DFT results

According to AM05, Co3AgSn3 [Cm] has a near-Fermi-level density of states (DOS, window half-width ≈ 0.2 eV) of 1.011 states/eV per atom, a spin polarization around the Fermi energy of -16.76 % and a largest local magnetic moment (spin contribution) of 0.643 Bohr magnetons. At the DFT (PBEsol) level, SrPbZnSb2 [Cmc21] shows a near-Fermi-level density of states (DOS, window half-width ≈ 0.2 eV) of 0.086 states/eV per atom.